Simulation summary

r²SCAN run on La-Pd-Ga compound LaPd4Ga (Cmmm), Pb_Ga, substituted fraction x = 1/6 finished: lattice constant a = 5.605 Å, lattice constant b = 8.828 Å, lattice constant c = 4.477 Å, mean distance from the doped site to its 8 nearest neighbours = 2.736 Å, change in volume per atom = 1.735 %